Computed values

DFT (LDA) gives Ge₂STe₃ (Cm) (+1.6% biaxial strain in the (001) plane) (remark: doubtful: a label or description may not fit the structure that was computed) a min. optical phonon freq. at Γ (imag. as negative) of 50.09 cm⁻¹.
vdW-DF-cx gives intermetallic ScHfAl₄ (F-43m) a min. optical phonon freq. at Γ (imag. as negative) of 145.8 cm⁻¹.